Simulation summary

VMo₂Cr [P4/nmm] (no spin) was studied in r2SCAN meta-GGA, where its E_f equals 0.03 eV/atom.